{"formula": "cubic MgPd(110) on top of orthorhombic Ba2In2O5(100)", "xc": "r2SCAN+rVV10", "shortest distance across the interface [Å]": 1.85, "potential step due to the interface dipole [eV]": -0.159}
{"formula": "Co(0001) on TiO2(100) (rutile structure)", "xc": "r2SCAN+rVV10", "remark": "this method failed a lab check: a work of adhesion's change between two substrates", "work of interfacial separation per unit area [J/m^2]": 1.11, "W_adh (upper limit 2 × metal surface energy) [J/m^2]": 1.11, "wetting angle θ [degrees]": 124}